Formula	Symmetry	Method	Formation energy per atom [eV/atom]
Ni<sub>5</sub>SiP	P4/mmm	DFT (PBEsol)	-0.6